Calculated properties

Q: What does r2SCAN + harmonic transition-state theory give for an O vacancy near the interface of HfO2 on SiO2 on Si(001) (2.6 Å into the amorphous SiO2 from interface 1, the upper (001) face of Si against SiO2, total charge 0, reaction: among the atoms of Si-Si + HF, a step that breaks F-H and forms Hf-O, O-Hf, Si-H and Si-F) (remark: one path at one site in one model; a more direct path may be much lower; only H's modes are counted; no tunnelling; not checked against measurements)?
A: The kinetic isotope effect on the reverse rate, hydrogen over deuterium (at 125 °C) is 3.0 and the kinetic isotope effect on the reverse rate, hydrogen over deuterium (at 400 °C) is 2.0.

Q: What does r2SCAN + harmonic transition-state theory give for regular O atom near the a-Al2O3/a-InGaZnO4 interface (3.2 Å into the amorphous Al2O3 from interface 1, total charge +1, reaction: O-H → H on another O, sought towards the channel's middle) (remark: one path at one site in one model; the products have a lower arrangement; only H's modes are counted; no tunnelling; not checked against measurements)?
A: The kinetic isotope effect on the reverse rate, hydrogen over deuterium (at 125 °C) is 3.8 and the kinetic isotope effect on the reverse rate, hydrogen over deuterium (at 400 °C) is 2.4.